Calculated properties

[DD-r²SCAN] rock-salt MgO, iron substituting for magnesium, M_tot = 4 μ_B at q = 0, M_tot = 3 μ_B at q = -1 (remark: such values missed their lab check): emission width at 0 K (hole capture at charge -1) = 0.75 eV
[r²SCAN + Landauer transport] H at the Σ7(321)[-111] symmetric tilt GB in bcc W, solute in interstitial positions, 2.66 per nm² of boundary area (remark: this method missed its lab check on pure metals' clean boundaries; may not be converged): specific resistance added to the clean boundary's = -0.010 fΩ m², specific resistance = 1.16 fΩ m², mean electron reflection probability = 49.1 %, Landauer conductance per area = 0.4222 ×10¹⁵ S/m²
[BEEF-vdW on rev-vdW-DF2 geometries] bare Ta(110), ordered monolayer of the sulfonic acid C10H5F17O3S (R-SO3H → RSO3* + ½ H2, R = 1H,1H,2H,2H-perfluorodecyl), 3.72 molecules per nm², 2 per cell (remark: not checked against measurements): reaction energy per molecule (from the uncoated surface and the gas, negative if favourable) = -3.06 eV, work function of the uncoated surface = 5.01 eV
[HSE06 ΔSCF on r²SCAN+rVV10 geometries] α-cristobalite SiO2(101) with 4.9 Q³ silanols/nm², C atom (in C5H7CuO2; bonded to 3 H and C; one of 2 alike) of the adsorbed product of the step O-H* + Cu(acac)2 → O-Cu(acac)* + Hacac, adsorbed at an areal density of 0.61/nm² (remark: not checked against measurements; the product may have lower forms): core-level C 1s binding-energy shift (relative to C bonded to 4 H in gaseous CH4) = 0.09 eV
[transition-state theory on r²SCAN+rVV10] unpassivated, adsorbate-free Ge(001) surface, 2×1, reaction SiH2Cl2(g) → SiHCl2* + H* (dissociative adsorption; SiHCl2 goes to the Ge atom and H to the Ga atom) at the two atoms of one dimer (bare Ge and bare Ga), cell cross-section 2.56 nm² parallel to the surface (remark: this method missed its lab check on barriers; a lower path may exist): log10 of the rate of crossing the barrier in s⁻¹ (from the gas at 1 Torr, per free site, 300 °C) = -0.9, log10 of the rate of crossing the barrier in s⁻¹ (from the gas at 1 Torr, per free site, 400 °C) = -0.5, log10 of the rate of crossing the barrier in s⁻¹ (from the gas at 1 Torr, per free site, 500 °C) = -0.3, log10 of the rate constant of crossing the barrier in s⁻¹ (from the adsorbed state, 300 °C) = 5.7, log10 of the rate constant of crossing the barrier in s⁻¹ (from the adsorbed state, 400 °C) = 6.6, log10 of the rate constant of crossing the barrier in s⁻¹ (from the adsorbed state, 500 °C) = 7.3
[r²SCAN with a full core hole] amorphous InGaZnO_x (In/Ga/Zn molar ratio 4/2/3), O atom (neighbours Ga at 1.91 Å (which has 5 O), Ga at 2.13 Å (5 O), Ga at 2.23 Å (5 O), In at 2.25 Å (5 O)), defect-free quenched configuration #6, spectral broadening 1 eV, measured ZnO peak used as the energy calibration standard (remark: not checked against measurements; a learned potential made the glass): peak cross-section of the O K-edge absorption (1st of 2 peaks) = 1.32 Mb, peak cross-section of the O K-edge absorption (2nd of 2 peaks) = 0.75 Mb
[rev-vdW-DF2] As substituting for Mo in free-standing monolayer 2H-MoS2 (remark: a lower bound, as the guest's own compounds aren't counted; not checked against measurements): formation energy when neutral (Mo-rich, with As from solid As) = 5.53 eV, formation energy when neutral (S-rich, with As from solid As) = 2.86 eV
[DD-r²SCAN] zircon-type ZrSiO4, oxygen vacancy neighboring lanthanum substituting for zirconium, minimum-energy configuration at every charge state (remark: not checked against measurements): relaxation volume (charge +1, Fermi level at the valence band top) = 13.5 Å³, relaxation volume (charge +1, Fermi level at the conduction band bottom) = 17.8 Å³, slope of the formation energy with tensile biaxial strain in the (001) plane (charge +1, Fermi level at the valence band top) = -191 meV/%, slope of the formation energy with tensile strain under uniaxial stress along [100] (charge +1, Fermi level at the valence band top, minimum over orientations) = -104 meV/%, slope of the formation energy with tensile strain under uniaxial stress along [100] (charge +1, Fermi level at the valence band top, maximum over orientations) = -78 meV/%
[r²SCAN] single aluminum vacancy near the interface of fully strained Al0.25Ga0.75N on (0001)-oriented GaN, d = 3.5 Å into Al0.25Ga0.75N from interface 2, (000-1) N-face of GaN abutting Al0.25Ga0.75N, NN: 4 N (remark: one site in one model; a broken-symmetry spin state; the same calculation in HSE06 missed its lab check): effective correlation energy U (charge 0) = 0.93 eV
[LAK on r²SCAN geometries] amorphous In-Ga mixed oxide with a molar In-to-Ga ratio of 1:5, O atom (bonded to 1 In and 2 Ga; 2.63 Å from the defect) at interstitial H (charge +1; as a hydroxyl; nearest metals Ga at 2.3 Å, Ga at 2.5 Å, Ga at 2.7 Å, In at 2.9 Å and In at 3.1 Å) (remark: such values missed their lab check; a learned potential made the glass; the sign means little, as η is near 1): quadrupole coupling C_Q of ¹⁷O = 3.89 MHz
[PBEsol] NH2/H-terminated Si(100)-(2×1) (one of each per dimer, all NH2 on the same side of the dimer row), band of the Si-N stretch of NH2 bonded to Si (3 modes per cell) at the reacting site after the step N-H* + MoO2Cl2 → N-MoO2Cl* + HCl, cell covering 1.2 square nanometres (remark: not checked against measurements; the product may have lower forms; rough, from few k-points): infrared intensity (per cell, summed over both in-plane directions) = 54 km/mol
[ωB97M-V//ωB97X-D3(BJ)] abstraction reaction CH3 + Ir(Me-amd)(CO)2 → CH4 + Ir(CH3NC(CH2)NCH3)(CO)2 (gas phase), Me-amd: N,N'-dimethylacetamidinate: Eckart tunneling factor at the highest transition state (100 °C) = 8.7, Eckart tunneling factor at the highest transition state (200 °C) = 3.5, Eckart tunneling factor at the highest transition state (300 °C) = 2.3, Eckart tunneling factor at the highest transition state (400 °C) = 1.8
[r²SCAN] Co-substituted Σ5 (210)[001] STGB (Al site) of CsCl-type NiAl, areal solute density 1.36 atoms/nm²: shortest Co-Ni distance = 2.51 Å, shortest Co-Al distance = 2.64 Å, Bader charge of the Co solute = -0.29 e, expansion normal to the boundary, relative to the clean one = -0.03 Å
[LDA] perovskite SrZrO3:La,Na (1 La_Sr + 1 Na_Sr per 8 f.u.), cell relaxed to zero stress, most favorable configuration found, in space group Pm, pseudocubic coordinate system with a ≤ b ≤ c (remark: not checked against measurements): lattice constant a = 4.044 Å, lattice constant b = 4.045 Å, lattice constant c = 4.052 Å, volume per formula unit = 66.27 Å³, mean bond angle at the anions that join octahedra = 153.1 degrees, largest deviation of a cell angle from 90° = 0.7 degrees
[harmonic transition-state theory on r²SCAN+rVV10//rev-vdW-DF2] the reaction Al(C2H5)3I* + ZrI3* → Al(C2H5)2I* + Zr(C2H5)I3* on Al-terminated D023-ZrAl3(110) (remark: the same calculation in rev-vdW-DF2 missed its lab check on barriers; a reactant or product has no intact minimum): log10 of the forward rate constant in s⁻¹ (200 °C, per site at unit coverages) = 5.6, log10 of the forward rate constant in s⁻¹ (300 °C, per site at unit coverages) = 6.6, log10 of the forward rate constant in s⁻¹ (400 °C, per site at unit coverages) = 7.3
[r²SCAN] amorphous In-Ga mixed oxide with a molar In-to-Ga ratio of 1:1, In atom (bonded to 5 O at 2.08 to 2.24 Å), pristine structure from quench run 7 (remark: such values missed their lab check, which had only other elements; a learned potential made the glass; the sign means little, as η is near 1): quadrupole coupling C_Q of ¹¹⁵In = 233 MHz, field-gradient asymmetry η = 0.95
[HSE06 ΔSCF on r²SCAN geometries] 4H-SiC, titanium substituting for silicon neighboring oxygen substituting for carbon, 4H polytype, charge +2, on the C site with 4 Si at 1.88 to 1.90 Å and the Si site with 4 C at 1.88 to 1.89 Å, atom: Ti with 3 C at 1.97 to 2.01 Å and 1 O at 2.05 Å, part of the defect (remark: such values missed their lab check, which had only other elements): core-level Ti 2p binding-energy shift (relative to Ti on Si's site at charge 0) = 1.52 eV
[r²SCAN+rVV10] one Fe atom on free-standing graphene with a four-atom hole (one C and its three neighbours) whose 6 rim atoms each carry one H, at the transition state for passing through: deformation energy of the sheet = 1.16 eV
[one-shot HSE06 on r²SCAN+rVV10 orbitals and geometries] isolated TiO2(110) slab of 4 cation planes built from the α-PbO2-like Pbcn phase, orientation given for a 4.5 × 5.5 × 4.9 Å bulk cell, each surface carrying 2 adsorbed HF per 35 Å² (remark: not checked against measurements; sensitive to the arrangement of H; one-shot gaps come out too wide in this compound; the k-mesh can miss a band edge): electron affinity (mean of both faces) = 4.09 eV, computed band gap (counting any surface states) = 4.80 eV
[r²SCAN] interstitial O near the a-HfO2/a-In3GaZn2O8 interface, z = 5.4 Å into a-In3GaZn2O8 (z = 0 at interface 2), nearest bonded atoms 2 O at q = +2, 2 In and 1 Zn at q = -2 (remark: one site in one model; includes a wider rearrangement of the stack; the defect moves or rebonds away from this site; not converged with the cell's size; its depth differs with its charge; the same calculation in HSE06 missed its lab check): effective correlation energy U (charge 0) = 0.55 eV, effective correlation energy U (charge -1) = 0.08 eV
[HSE06 ΔSCF on r²SCAN+rVV10 geometries] clean monoclinic HfO2(-111) surface, Cl atom (bonded to Mo; 4.0 Å above the adsorbate-free surface's top heavy atom) of intact adsorbed MoOCl4, adsorbed at an areal density of 0.76/nm² (remark: not checked against measurements; less sure, as electrons probably drifted into a level that the hole pulls down): core-level Cl 2p3/2 binding-energy shift (relative to Cl bonded to Mo in gaseous MoOCl4) = -1.92 eV
[G0W0@ωB97X-D3(BJ)//ωB97X-D3(BJ)] gaseous InF3(thf), name: trifluoro(tetrahydrofuran)indium (remark: not checked against measurements): binding energy of occupied level 8 (counted from the highest, with levels of like energy grouped) = 14.3 eV, binding energy of occupied level 9 (counted from the highest, with levels of like energy grouped) = 15.4 eV, binding energy of occupied level 10 (counted from the highest, with levels of like energy grouped) = 15.8 eV, binding energy of occupied level 11 (counted from the highest, with levels of like energy grouped) = 16.2 eV, binding energy of occupied level 12 (counted from the highest, with levels of like energy grouped) = 16.5 eV, binding energy of occupied level 13 (counted from the highest, with levels of like energy grouped) = 18.3 eV
[HSE06] InAl3P4 (space group No. 215), cobalt substituting for aluminum, chemically ordered alloy: distance from the Co atom to its nearest neighbour, P (charge +1) = 2.33 Å, displacement of the Co atom from the lattice site (charge +1) = 0.01 Å, distance from the Co atom to its nearest neighbour, P (charge 0) = 2.35 Å, displacement of the Co atom from the lattice site (charge 0) = 0.01 Å, distance from the Co atom to its nearest neighbour, P (charge -1) = 2.37 Å, displacement of the Co atom from the lattice site (charge -1) = 0.01 Å
[r²SCAN ΔSCF on r²SCAN+rVV10 geometries] amorphous InGaZnO4 surface at a coverage of 6.9 OH per nm², Si atom (in a molecule with no bond to the surface; bonded to 3 H and N) of intact adsorbed SiH3(NiPr2), adsorbed at an areal density of 0.86/nm² (remark: not checked against measurements; one small patch, and a learned potential made the glass; the surface is metastable, as it has a lower form): core-level Si 2p3/2 binding-energy shift (relative to Si bonded to 3 H and N in gaseous SiH3(NiPr2)) = -0.71 eV, initial-state part of the Si 2p3/2 shift (relative to Si bonded to 3 H and N in gaseous SiH3(NiPr2)) = 0.31 eV, final-state (screening) part of the Si 2p3/2 shift (relative to Si bonded to 3 H and N in gaseous SiH3(NiPr2)) = -1.02 eV